{"formula": "CaCdSi2N4", "sg": "I-4", "xc": "SevenNet-0 (machine-learned potential)", "elastic stiffness constant C44 [GPa]": 100.8, "ν_H": 0.311, "polycrystalline P-wave velocity [km/s]": 7.136, "transverse elastic wave velocity in the polycrystal [km/s]": 3.738, "Debye temperature derived from elastic moduli [K]": 539.8}
{"formula": "Cd3MgS2Se2", "sg": "R3m", "xc": "PET-OMat-S (machine-learned potential)", "elastic stiffness constant C44 [GPa]": 14.17, "ν_H": 0.350, "polycrystalline P-wave velocity [km/s]": 3.981, "transverse elastic wave velocity in the polycrystal [km/s]": 1.914, "Debye temperature derived from elastic moduli [K]": 213.0}
{"formula": "BaSeWO6", "sg": "P3", "xc": "PET-OMAD-S+D3(BJ) (machine-learned potential)", "elastic stiffness constant C44 [GPa]": 29.82, "ν_H": 0.309, "polycrystalline P-wave velocity [km/s]": 3.617, "transverse elastic wave velocity in the polycrystal [km/s]": 1.900, "Debye temperature derived from elastic moduli [K]": 255.9}
{"formula": "MgLaPd2Al", "sg": "I-4m2", "xc": "PET-OMat-S (machine-learned potential)", "elastic stiffness constant C44 [GPa]": 16.95, "ν_H": 0.421, "polycrystalline P-wave velocity [km/s]": 3.898, "transverse elastic wave velocity in the polycrystal [km/s]": 1.436, "Debye temperature derived from elastic moduli [K]": 176.1}
{"formula": "SrRhCoP2", "sg": "I-4m2", "xc": "SevenNet-0 (machine-learned potential)", "elastic stiffness constant C44 [GPa]": 9.51, "ν_H": 0.383, "polycrystalline P-wave velocity [km/s]": 4.130, "transverse elastic wave velocity in the polycrystal [km/s]": 1.798, "Debye temperature derived from elastic moduli [K]": 231.0}
{"formula": "Ni6GeSi2", "sg": "P-6", "xc": "SevenNet-l3i5 (machine-learned potential)", "remark": "doubtful: it relaxed to a cell whose proportions differ from the given one's by over 8%", "elastic stiffness constant C44 [GPa]": 75.71, "ν_H": 0.386, "polycrystalline P-wave velocity [km/s]": 5.377, "transverse elastic wave velocity in the polycrystal [km/s]": 2.319, "Debye temperature derived from elastic moduli [K]": 345.5}
{"formula": "MoV2S4Se2", "sg": "P-3m1", "xc": "r2SCAN+rVV10", "remark": "doubtful", "elastic stiffness constant C44 [GPa]": 16.17, "ν_H": 0.237}
{"formula": "MgCuP", "sg": "F-43m", "xc": "PBEsol", "elastic stiffness constant C44 [GPa]": 41.13, "ν_H": 0.297, "polycrystalline P-wave velocity [km/s]": 5.883, "transverse elastic wave velocity in the polycrystal [km/s]": 3.159, "Debye temperature derived from elastic moduli [K]": 416.8}